GdCd2Sn (space group I4/mmm, #139) by r2SCAN -> maximum magnetic moment on an individual atom 7.23 Bohr magnetons, saturation magnetization 0.00 T, absolute DOS spin polarization at E_F 0.00 %, FM stabilisation energy against the most favourable competing order -6 meV per magnetic atom
Mn2As (space group P4/nmm, #129) by r2SCAN (remark: the magnetic order is undecided) -> maximum magnetic moment on an individual atom 3.99 Bohr magnetons, saturation magnetization 0.00 T, absolute DOS spin polarization at E_F 0.00 %, FM stabilisation energy against the most favourable competing order -121 meV per magnetic atom; vs experiment: ordered moment 3.5 μB (Cu2Sb (C38) type, for Mn, 298 K, B site, neutron diffraction)
VSeS (space group R3m) by r²SCAN+rVV10 (remark: the magnetic order is undecided) -> maximum magnetic moment on an individual atom 0.95 Bohr magnetons, saturation magnetization 0.20 T, FM stabilisation energy against the most favourable competing order 0.0 meV per magnetic atom
YZrSn (space group I4/mmm, #139) by r²SCAN+rVV10 -> maximum magnetic moment on an individual atom 0.65 Bohr magnetons, saturation magnetization 0.22 T, absolute DOS spin polarization at E_F 9 %, FM stabilisation energy against the most favourable competing order 11 meV per magnetic atom
Li2Ni4Si4O13 (space group P-1, #2) by r²SCAN+U -> maximum magnetic moment on an individual atom 1.72 Bohr magnetons, saturation magnetization 0.00 T, FM stabilisation energy against the most favourable competing order -5 meV per magnetic atom
Ni5O6 (space group C2/m, #12) by r²SCAN+U+rVV10 (remark: the magnetic order is undecided) -> maximum magnetic moment on an individual atom 1.66 Bohr magnetons, saturation magnetization 0.22 T, FM stabilisation energy against the most favourable competing order -47 meV per magnetic atom
Gd3YO6 (space group Ia-3, #206) by r²SCAN+rVV10 -> maximum magnetic moment on an individual atom 6.85 Bohr magnetons, saturation magnetization 0.00 T, FM stabilisation energy against the most favourable competing order -5 meV per magnetic atom
Ba16RhZr3Ti12O48 (space group R3m) by r2SCAN (remark: the magnetic order is undecided) -> maximum magnetic moment on an individual atom 0.50 Bohr magnetons, saturation magnetization 0.01 T, FM stabilisation energy against the most favourable competing order 0.0 meV per magnetic atom
Cr3B4 (space group Immm, #71) by r2SCAN -> maximum magnetic moment on an individual atom 1.48 Bohr magnetons, saturation magnetization 0.00 T, absolute DOS spin polarization at E_F 0.00 %, FM stabilisation energy against the most favourable competing order -28 meV per magnetic atom
ZrAu (space group P4/mmm, #123) by r2SCAN -> maximum magnetic moment on an individual atom 0.39 Bohr magnetons, saturation magnetization 0.00 T, absolute DOS spin polarization at E_F 0.00 %, FM stabilisation energy against the most favourable competing order -10 meV per magnetic atom
α-AgSO4 (space group C2/c, #15) by r²SCAN+rVV10 -> maximum magnetic moment on an individual atom 0.43 Bohr magnetons, saturation magnetization 0.00 T, FM stabilisation energy against the most favourable competing order -55 meV per magnetic atom
Hf4MnN2 (space group Cmcm, #63) by r2SCAN -> maximum magnetic moment on an individual atom 2.45 Bohr magnetons, saturation magnetization 0.00 T, absolute DOS spin polarization at E_F 0.00 %, FM stabilisation energy against the most favourable competing order -88 meV per magnetic atom